Compound & Symmetry & Method & Result \\
\hline
tetragonal Cs1 Hg1 Li1 Te2 & I$\bar{4}$m2, tetragonal & LDA & atomic volume 30.8 Å³ per atom \\
hexagonal Cu1 Na1 S1 & P6$_3$/mmc, hexagonal & PBEsol & hole effective mass (harmonic mean over directions) 0.170 m0; Hill-averaged shear modulus G$_H$ 27.82 GPa; Young's modulus (Voigt–Reuss–Hill average) 70.90 GPa; C$_{11}$ 151.3 GPa; C$_{12}$ 70.37 GPa \\